Calculated properties

Compound & Space group & System & Method & Remark & Result \\
\hline
polar orthorhombic (Pca21) Hf0.5Zr0.5O2 with Sc on 3.12% of the cation sites and F on 1.56% of the anion sites & - & stress-free, one quasi-random Zr16Hf15ScO63F cell, uniform polarization reversal with oxygen crossing the cation planes, through Pbcm & r²SCAN+rVV10 & - & V/N$_{cation}$ at the transition state 32.71 Å3; calculated band gap E$_{g}$ (at the transition state) 4.7 eV \\
gaseous TeCl(OSiMe3)⁻ & - & doublet, anion of: chloro(trimethylsiloxo)tellurium & ωB97X-D3(BJ) & - & zero-point energy correction 3.141 eV \\
Hf atom dissolved interstitially in amorphous Ni$_{55}$W$_{45}$ & - & initial guess: largest voids, structure relaxed, mean across sites & RPBE on r²SCAN geometries & the same calculation in r2SCAN missed its lab check; a learned potential made the glass; single hops understate the barrier to diffusion & lowest hopping barrier (single jump) 2.60 eV \\
wurtzite Al$_{0.67}$Sc$_{0.33}$N(0001) film sandwiched between two Mo(110) electrodes under short-circuit boundary conditions & - & 8 cation planes thick, ordered alloy with zigzag chains of the rarer cation, bcc Mo strained to fit the film, abrupt single-domain model, with Ru in place of the metal of the electrode's first plane at its top interface, at the bottom electrode & RPBE on r²SCAN+rVV10 geometries & the same calculation in r2SCAN+rVV10 missed its lab check; an electrode reconstructed; includes any change in the interface's bonding & n-type Schottky barrier for P away from the electrode relative to P toward it -0.28 eV \\
clean hexagonal La$_{2}$O$_{3}$(0001) & - & F atom (in F5Mo; bonded to Mo, and to 2 La of the surface; F-Mo 1.93 Å, F-surface La 2.84 to 2.87 Å; one of 2 alike) of reacted MoF6 (split into F5MoO (with O from the slab, on La) and F (on La)), adsorbate coverage of 0.83 per nm² & r²SCAN on r²SCAN+rVV10 geometries & other products may be lower; a little less sure, as it converged slowly & F Bader charge (core-hole state, incl. hole charge) -0.01 e; number of electrons gained by the adsorbate on core-hole formation from Bader analysis, which overestimates the charge transfer 0.20 \\
splitting of an AlH adsorbate into aluminum and hydrogen adatoms on the NiAl(100) face terminated by its aluminum layer & - & - & harmonic transition-state theory on optB88-vdW//rev-vdW-DF2 & the same calculation in rev-vdW-DF2 missed its lab check on barriers & log10 of the rate constant of the forward reaction in s⁻¹ at 200 °C 8.3; log10 of the rate constant of the forward reaction in s⁻¹ at 300 °C 9.1; log10 of the rate constant of the forward reaction in s⁻¹ at 400 °C 9.7; log10(k$_{rev}$/s⁻¹) at 300 °C, per site at unit coverages 7.0 \\
product complex of the gas-phase protolysis MoHCp(CO)3 + N2H4 → MoH(NH2NH)(CO)3 + CpH & - & multiplicity = 1 & r²SCAN-D4//ωB97X-D3(BJ) & not checked against measurements & H(298 K) − ΣH(free reactants, 298 K) 80.6 kJ mol⁻¹ \\
oxygen-assisted abstraction H$_{2}$O$_{2}$* + O* → OOH* + OH* on Mo(110) precovered with 10.7 O per nm² & - & surface cell area 1.12 nm² & r²SCAN+rVV10//rev-vdW-DF2 & not checked against measurements; an adsorbed state may be short-lived; a bond is so stretched that an adsorbate may be little more than its pieces; a pose with a barely broken bond is lower; includes a transfer of charge that depends on the cell, and is probably overstated; the layer has a lower arrangement that the search missed & energy change of the surface reaction, each species adsorbed on its own -0.62 eV \\
transition state of the gas-phase reaction Ru(acac)2(CO) + C6H5OH → RuH(OC6H5)(acac)2(CO) & - & singlet path; second reactant: a molecular model of a phenolic hydroxyl; surface modeled: an oxidised carbon mask, or a resist; acac: acetylacetonate & ωB97X-D3(BJ) & - & breaking H–O bond length 2.63 Å; breaking-bond H-O MBO 0.00; r_Ru–H (forming bond) 1.62 Å; MBO of the forming Ru–H bond 0.57; r_Ru–O (forming bond) 2.03 Å; MBO of the forming Ru–O bond 0.74 \\
non-crystalline In–Ga–Zn oxide with [In]:[Ga]:[Zn] = 1:4:1 & - & O atom (bonded to 3 Ga; 2.47 Å from the defect) at interstitial H (charge -1; as H on metal; nearest metals Ga at 1.6 Å, Zn at 1.8 Å, Ga at 2.8 Å, Ga at 2.9 Å and Ga at 3.0 Å) & DFT (r2SCAN) & such values missed their lab check; a learned potential made the glass; usually not the lowest form at this charge & ¹⁷O QCC (C_Q) 6.91 MHz; asymmetry η$_{Q}$ of the quadrupole coupling tensor 0.29 \\
AlN & - & germanium–lithium complex (Ge$_\text{Al}$–Li$_\text{Al}$), charge 0, spin 1/2, about Cs symmetry, nucleus: Al with 4 N at 1.89 to 1.90 Å, 2.82 Å from the atom with the most spin & DD-PBE0 on HSE06 geometries & the isotropic part lacks core polarization & a$_{iso}$(²⁷Al) 6.46 MHz; ²⁷Al dipolar hyperfine coupling b (A$_{∥}$ = a$_{iso}$ + 2b) 0.39 MHz \\
CH$_{3}$CHI/Ir(111) (methylcyclopentadienyl precoverage 1.9 nm⁻²) & - & surface cell area 1.61 nm² & optB88-vdW//rev-vdW-DF2 & the same calculation in rev-vdW-DF2 missed its lab check on clean surfaces & E$_{f}$ [CH$_{4}$(g)/HI(g)/H$_{2}$(g) reference] 0.48 eV \\
non-crystalline In–Ga–Zn oxide with [In]:[Ga]:[Zn] = 2:1:3 & - & O atom (neighbours Zn at 2.07 Å (which has 4 O), In at 2.12 Å (6 O), In at 2.12 Å (6 O), Zn at 2.18 Å (4 O), Zn at 2.40 Å (5 O); 2.4 Å from the defect) at an O vacancy with one H 2.6 Å away (charge -1; as H on metal; the missing O was bonded to 3 In and 1 Zn; the metals nearest to the vacant site are In at 1.8 Å, Zn at 2.3 Å, In at 2.3 Å, In at 2.6 Å and Zn at 2.8 Å) & LAK on r²SCAN geometries & such values missed their lab check; a learned potential made the glass; it may ionize in a larger cell; metals trap two of the electrons, and in HSE06 such forms are almost never as stable as charge +1; the sign means little, as η is near 1 & ¹⁷O QCC (C_Q) 2.45 MHz; asymmetry η$_{Q}$ of the quadrupole coupling tensor 0.91 \\
Si-terminated bare CoSi$_{2}$(111) surface (outermost trilayer Si-Co-Si) & - & surface Si atom (bonded to 3 Co and 2 Si, and to Si of the adsorbate; level with the adsorbate-free surface's top heavy atom) beside reacted SiBr4 (split into Br2Si (on Co and Si) and 2 × Br (on Co and Si)), adsorbate coverage of 0.91 per nm² & r²SCAN on r²SCAN+rVV10 geometries & other products may be lower & initial-state Bader charge of Si (no core hole) 0.45 e; Si Bader charge (core-hole state, incl. hole charge) -0.57 e \\
Ru-site Ti in amorphous Ru$_{46}$W$_{28}$N$_{26}$ & - & mean across local environments, one per site & PBEsol on r²SCAN geometries & not checked against measurements; a learned potential made the glass; other atoms move most in some hops; some hops don't start from their lowest state; some hops differ from the host atom's; only 2 sites gave a value; sites were chosen for an easy hop of the host's atom & relative activation energy for vacancy hopping vs Ru (barrier difference less binding) -1.09 eV \\
the aqueous cleavage of the Si-H bond of Si-H on the dimer of a nine-atom cage cut from Si(100) and capped with H (a cluster model of silicon) by HF2⁻ with NH4⁺ & - & 3 further explicit waters, etchant at 1 mol/L, its parts already together, associative path & PBE0-D3(BJ)/SMD//B3LYP-D4 & this method missed its lab check; the vibrations don't confirm a saddle & ΔG$_{TS1}$ vs. isolated reactants (Si–F bond making plus 2 H transfers, T = 25 °C) 87.4 kJ mol⁻¹ \\
4H-SiC & P63mc & S on C's site next to vanadium (V, which isn't a vacancy) on Si's site, 4H polytype, charge +1, spin 1, on the quasi-cubic site of C and the quasi-cubic site of Si, about C3v symmetry, nucleus: Si with 3 C at 1.84 to 1.85 Å and 1 S at 2.18 Å, 3.73 Å from the atom with the most spin, mean of 3 alike & DD-PBE0 on HSE06 geometries & the isotropic part lacks core polarization & ²⁹Si a$_{iso}$ -6.80 MHz; anisotropic ²⁹Si hyperfine constant b (A∥ = a + 2b) -0.88 MHz \\
Al8SbAs7 & F-43m & C on As's site, an ordered alloy, on the 24g site with 4 Al neighbours at a mean 2.47 Å & DD-RSH-CAM & this method missed its lab check & maximum stable charge state 0.00 e; lowest stable defect charge state -1 e \\
Si-N cleavage reaction in the SiN_x wet etch by aqueous H$_{3}$PO$_{4}$ (model cluster SiF$_{3}$-N(SiH$_{3}$)$_{2}$) & - & 1 M etchant, no further explicit water, associative path & DLPNO-CCSD(T)/CBS//B3LYP-D4 plus ωB97M-V/SMD solvation & this method missed its lab check & product-complex free energy at 25 °C, referenced to the free reactants 4.1 kJ mol⁻¹ \\
HfO$_{2}$ & Pca2$_{1}$, No. 29 & fluorine–vacancy complex (F$_\text{O}$–V$_\text{O}$), charge 0, spin 1/2, on the O site with 3 Hf at a mean 2.10 Å and the O site with 4 Hf at a mean 2.18 Å, about C1 symmetry, nucleus: Hf with 6 O at 2.09 to 2.23 Å, 3.33 Å from the atom with the most spin & hybrid DFT (HSE06) & hardly checked against measurements for such a metal; the electron may be partly the host's own; the orbital term is left out, and may be large; the isotropic part lacks core polarization & A$_{iso}$(¹⁷⁷Hf) -19.9 MHz; ¹⁷⁷Hf dipolar HFC A$_{dip}$ (A∥ = A$_{iso}$ + 2A_dip) 4.75 MHz \\
rhombohedral LaAlO$_{3}$ & R$\bar{3}$c, No. 167 & Ge$_\text{i}$ diffusion, path: the lowest for long-range travel, charge 0 & DFT (r2SCAN) & rough, as the host's stress is far from linear; depends on the cell's size; a rival form or path lies close; not checked against measurements & ΔV$_{m}$ (> 0 if the migration barrier rises under compression) 13.9 Å3; biaxial strain sensitivity of the activation energy for migration, (001) plane, tension positive -312 meV/%; lower limit over orientations of the slope of hopping barrier versus tensile strain, uniaxial loading along [100] -180 meV/%; max. dE_m/dε over orientations (uniaxial stress ∥ [100], tensile ε > 0) 53 meV/% \\
reduced-density amorphous InGaZnO$_{4}$ (ρ = 5.24 g cm⁻³) & - & O atom (neighbours Zn at 1.86 Å (which has 3 O), Zn at 1.89 Å (4 O), In at 2.05 Å (5 O)), undefected host, quenched structure no. 8, broadening width 1 eV, energies corrected to reproduce the experimental peak in ZnO & r²SCAN with a full core hole & such values missed their lab check; a learned potential made the glass & X-ray absorption peak energy E$_{p}$ (O K edge, 5th of 5 peaks) 545.4 eV \\
polar o-HfO$_{2}$ with 12.5% of the cations replaced by Tm and 3.12% of the O sites left vacant as compensation & - & zero stress, one Hf$_{28}$Tm$_{4}$O$_{62}$ SQS supercell, coherent switching path through the t-phase & DFT (LDA) & not checked against measurements & ferroelectric switching barrier 31.7 meV per formula unit; energy difference between the reversed and initial states at fixed dopant positions 29.6 meV per formula unit; P$_{s}$ = ΔP/2 along the c axis 39.6 μC/cm2 \\
SiO$_{2}$ (amorphous) with 2.1 × 10¹⁴ OSiMe3/cm² and 2.1 × 10¹⁴ OH/cm² & - & etch step (*O)3Si(OSi(CH3)3) + HF(g) + H2O(g) → (*O)2SiF(OSi(CH3)3) + *OH + H2O(g) (HF breaking the Si-O back bond, with H2O as the proton's relay), at the Si atom initially coordinated to four O atoms at 1.59, 1.61, 1.65 and 1.65 Å, breaking the 1.61 Å bond, 1.45 nm² supercell & r²SCAN+rVV10 & one patch of a glass that a learned potential made; one site of one small amorphous model; the saddle covers only part of the step & change in outward dipole moment per cell from the initial surface to the transition state 0.39 e Å \\
otherwise clean (110)-oriented InSb surface & - & reaction Cl* + H* → HCl(g) (recombinative desorption) at two top atoms that face each other across a trough (In-Cl and Sb-H), 1.80 nm² surface cell & r²SCAN+rVV10 & this method missed its lab check on barriers & activation energy 0.42 eV; backward barrier from the adsorbed products 0.10 eV; energetic span of the reaction path, desorption included (largest rise from any state to a later one) 0.79 eV \\
monoclinic ZrO$_{2}$ & P2$_{1}$/c, No. 14 & oxygen self-interstitial, total spin moment of 1 μB in the -1 charge state and 0 μB in the -2 charge state & DFT (r2SCAN) & one charge is never the lowest (negative U); this method missed its lab check & (−1/−2) thermodynamic transition level above the valence band edge 1.33 eV; (−1/−2) thermodynamic transition level below the conduction band edge 2.82 eV \\
H_i in a-In-Mg-O (In:Mg = 5:1) & - & E$_{F}$ at CBM, ½H$_{2}$ as reference state, 145-atom structure no. 5 & DD-PBE0 & a learned potential made the glass; the activation energy is too high, to judge by measurements on In-Ga-Zn oxides & sum of the lowest formation energy and the long-range migration barrier, charge +1 -0.15 eV \\
a bilayer of GaSe-type Ga2SeTe (Te-Ga-Ga-Se from the bottom) on ZrSe2 midway between AbC AbbA and AbC BccB stacking & - & sites lettered from the bottom, anions in capitals, strained to a common lattice & optB86b-vdW & not checked against measurements; rough, as the gap is nearly or fully closed & electrostatic potential step Δφ across the slab (vacuum above minus below) 26.0 mV \\
gaseous ScH(tBu)2 & - & name: bis(tert-butyl)hydridoscandium & r²SCAN-D4//ωB97X-D3(BJ) & not checked against measurements & ionisation energy (vertical) 6.94 eV; adiabatic ionisation energy 6.45 eV; EA_ad (rearranged anion structure) 0.56 eV; VDE of the anion after isomerisation 0.93 eV \\
•N≡Si2Ga dangling bond with an added F, near the interface of Si$_{3}$N$_{4}$ on polar-face Al$_{0.25}$Ga$_{0.75}$N & - & a-Si$_{3}$N$_{4}$, 1.1 Å from interface 1 on metal-polar Al$_{0.25}$Ga$_{0.75}$N(0001) & HISS & one site in one model; the glass itself may hold the carrier; a lower structure may be missing; the passivant also bonds to other atoms; the carrier is trapped on other atoms nearby; the same calculation in HSE06 missed its lab check & E(+2/+1) − E$_{V}$, with E$_{V}$ of Al$_{0.25}$Ga$_{0.75}$N 0.86 eV \\
a-GeSe$_{2}$ & - & one CH4 molecule, lowest-energy site in one cell, centered 3.61 Å from the nearest atom of the pristine glass, shortest contact H–Se 3.09 Å & r²SCAN+rVV10 & not checked against measurements; a learned potential made the glass & E$_{sol}$ (vs. free gas, < 0 if bound) -0.30 eV; zero-point energy (ZPE) contribution to the energy of solution 0.03 eV \\
SiO2 on Si(001) (model 3) & - & O atom (bonded to 2 Si at 1.62 to 1.64 Å with an angle of 146°; 4.3 Å from the defect's centre; 0.5 Å into the amorphous SiO2 from the interface) at a Si vacancy with added 2 H (charge -1; spin moment 1 μB; 3.4 Å into the Si from the interface) in a stack & HSE06 ΔSCF & atoms' shifts narrowly missed their lab check; one small model of the interface; the mean of any spin-split line & O 1s binding energy shift relative to the average inside the defect-free amorphous SiO$_{2}$ -1.19 eV \\